Simulation summary

compound, system, theory, remark, result
the reaction OH* → H* + O* on Mo(110) precovered with 8.0 O per nm², 1.12 nm² cell, RPBE//rev-vdW-DF2, "the layer rearranges into a higher form than its reference, and a lower one may exist", "activation energy (E_a) relative to the adsorbed reactant state 1.18 eV; reverse activation barrier from the separately adsorbed products 1.74 eV; transition-state energy relative to that on the clean surface, both referenced to the gas phase 0.84 eV"
CH3(ads) → CH2(ads) + H(ads) on the Ir(211) surface, -, optB88-vdW//rev-vdW-DF2, the same calculation in rev-vdW-DF2 missed its lab check, activation energy (E_a) relative to the adsorbed reactant state 0.18 eV
the reaction Mo(NH3)Cl5* → Mo(HCl)(NH2)Cl4* on Mo/N-terminated β-Mo2N(001), -, r2SCAN+rVV10//rev-vdW-DF2, "the same calculation in rev-vdW-DF2 missed its lab check; may include the slab's own magnetism; only an estimate, as no saddle converged; the top lies below the separated reactants or products", activation energy (E_a) relative to the adsorbed reactant state 1.48 eV
reaction Ni(iPr-amd)* → Ni(CH3CH(CH3)NC(CH2)NCH(CH3)CH3)* + H* on Ni/Si-terminated NiSi(111), "iPr-amd: N,N'-diisopropylacetamidinate", RPBE//rev-vdW-DF2, -, activation energy (E_a) relative to the adsorbed reactant state 2.20 eV
reaction AlH2(acac)* → AlH(acac)* + H* on Al-terminated θ-CuAl2(001), acac: acetylacetonate, rev-vdW-DF2, this method missed its lab check; the surface itself rearranges, activation energy (E_a) relative to the adsorbed reactant state 0.75 eV
the reaction CH3N(C)CH2* → CH3N(C)CH* + H* on Ru(0001), -, r2SCAN+rVV10//rev-vdW-DF2, the same calculation in rev-vdW-DF2 missed its lab check, activation energy (E_a) relative to the adsorbed reactant state 0.59 eV
splitting of CH3NH2* into co-products CH3* and NH2* on the (111) face of rhodium, -, rev-vdW-DF2, this method missed its lab check, "activation energy (E_a) relative to the adsorbed reactant state 2.02 eV; apparent activation barrier, referenced to the gas-phase reactant 0.68 eV"
the reaction MoO2Br* → MoO2* + Br* on Si-terminated tetragonal MoSi2(112), -, rev-vdW-DF2, this method missed its lab check; the surface itself rearranges, activation energy (E_a) relative to the adsorbed reactant state 0.18 eV
N loss from TaNI2* to give TaI2* and N* on N-terminated ε-TaN(10-11), -, r2SCAN+rVV10//rev-vdW-DF2, the same calculation in rev-vdW-DF2 missed its lab check, activation energy (E_a) relative to the adsorbed reactant state 1.65 eV
I dissociation step SiI3OC(CH3)(CHC(CH3)(O))(ad) → SiI2OC(CH3)(CHC(CH3)(O))(ad) + I(ad) on the Si-terminated PtSi(011) slab (bulk cell with b < a < c), -, r2SCAN+rVV10//rev-vdW-DF2, "the same calculation in rev-vdW-DF2 missed its lab check; a lower, chelated state may have been missed; the barrier may be too low, as DFT didn't follow the whole path", activation energy (E_a) relative to the adsorbed reactant state 0.11 eV
reaction CH3NH2* → CH3* + NH2* on Ni-terminated δ-Ni2Si(100) (axes b < a < c), -, r2SCAN+rVV10//rev-vdW-DF2, the same calculation in rev-vdW-DF2 missed its lab check, "activation energy (E_a) relative to the adsorbed reactant state 1.94 eV; apparent activation barrier, referenced to the gas-phase reactant 0.35 eV"
CH3CH2CH2CH3(a) → CH3CH2CH2CH2(a) + H(a) on CoSi(100)-Co/Si, -, RPBE//rev-vdW-DF2, "the barrier may be too low, as DFT didn't follow the whole path; the reactant is unbound in this method, so this means little", activation energy (E_a) relative to the adsorbed reactant state 0.90 eV
splitting of cyclo[CH(SiH2)CHCHCHCH]* into cyclopentadienyl* and SiH2* on CsCl-type RuSi(110) with mixed Ru/Si termination, -, optB88-vdW//rev-vdW-DF2, the same calculation in rev-vdW-DF2 missed its lab check, activation energy (E_a) relative to the adsorbed reactant state 0.77 eV
reaction Ni(EtCp)* → Ni* + (EtCp)* on Al/Ni-terminated NiAl(110), -, rev-vdW-DF2, this method missed its lab check, activation energy (E_a) relative to the adsorbed reactant state 1.77 eV
N(CH3)2* → CH3NCH2* + H* on Si-terminated TiSi(210) (b < c < a), -, r2SCAN+rVV10//rev-vdW-DF2, the same calculation in rev-vdW-DF2 missed its lab check, activation energy (E_a) relative to the adsorbed reactant state 1.05 eV
the reaction SiF3I* → SiF2I* + F* on Si-terminated tetragonal WSi2(112), -, rev-vdW-DF2, this method missed its lab check, "activation energy (E_a) relative to the adsorbed reactant state 0.86 eV; apparent activation barrier, referenced to the gas-phase reactant 0.48 eV"
CH2CHCC(ads) → CHCHCC(ads) + H(ads) on the Cu(111) surface, -, optB88-vdW//rev-vdW-DF2, the same calculation in rev-vdW-DF2 missed its lab check, activation energy (E_a) relative to the adsorbed reactant state 1.41 eV
bond scission in CH3NH* giving CH3* and NH* on C49-TiSi2(021) terminated by Si atoms (lattice constants a < c < b), -, rev-vdW-DF2, this method missed its lab check, activation energy (E_a) relative to the adsorbed reactant state 2.25 eV
reaction Mo((CH3)3CN)2* → Mo(CH3C(CH2)(CH3)N)((CH3)3CN)* + H* on Si-terminated Mo3Si(110), -, RPBE//rev-vdW-DF2, -, activation energy (E_a) relative to the adsorbed reactant state 1.13 eV
the reaction Ti(NH2)I4* → Ti(NH2)I3* + I* on N/Ti-terminated TiN(100), -, RPBE//rev-vdW-DF2, -, activation energy (E_a) relative to the adsorbed reactant state 0.24 eV
acac-release step BHOC(CH3)(CHC(CH3)(O))* ⟶ acac* + BH* at the Ni(111) surface, acac: acetylacetonate, RPBE//rev-vdW-DF2, -, activation energy (E_a) relative to the adsorbed reactant state 1.24 eV
the reaction Ta(CH2)(CH3)* → Ta(CH3)* + CH2* on Si-terminated TaSi2(10-12), -, RPBE//rev-vdW-DF2, -, activation energy (E_a) relative to the adsorbed reactant state 1.12 eV
Al(CH3)ClF(a) → Al(CH3)Cl(a) + F(a) on the Al-terminated (100) face of RuAl, -, optB88-vdW//rev-vdW-DF2, the same calculation in rev-vdW-DF2 missed its lab check, "activation energy (E_a) relative to the adsorbed reactant state 0.97 eV; apparent activation barrier, referenced to the gas-phase reactant -1.41 eV"
breakup of surface-bound H2 into 2 adsorbed H on Al3Ta(110) terminated by Al, -, optB88-vdW//rev-vdW-DF2, the same calculation in rev-vdW-DF2 missed its lab check, "activation energy (E_a) relative to the adsorbed reactant state 1.03 eV; apparent activation barrier, referenced to the gas-phase reactant 0.96 eV"